Calculated properties

PET-OMat-S (machine-learned potential) predicts that ordered InP₀.₅Sb₀.₅ in R-3m has an elastic modulus C44 of 22.89 GPa, a Hill-averaged Poisson ratio of 0.335, a longitudinal acoustic velocity (polycrystalline average) of 3.441 km/s, a transverse sound velocity vt of the polycrystalline aggregate of 1.716 km/s and a Debye temperature from elastic constants of 195.7 K. GFN1-xTB (tight binding) predicts that ordered Sn₀.₇Si₀.₃ in R3m has an elastic modulus C44 of 17.76 GPa, a Hill-averaged Poisson ratio of 0.351, an empirically predicted hardness HV of 3.040 GPa, a longitudinal acoustic velocity (polycrystalline average) of 4.164 km/s, a transverse sound velocity vt of the polycrystalline aggregate of 1.996 km/s and a Debye temperature from elastic constants of 214.9 K. r2SCAN meta-GGA gives VN in P6₃mc (fixed AlN cell) an elastic modulus C44 of 46.46 GPa. MACE-MPA-0 (machine-learned potential) predicts that ZnSnO₃ in R32 has an elastic modulus C44 of 46.29 GPa, a Hill-averaged Poisson ratio of 0.357, a longitudinal acoustic velocity (polycrystalline average) of 5.859 km/s, a transverse sound velocity vt of the polycrystalline aggregate of 2.765 km/s and a Debye temperature from elastic constants of 406.5 K.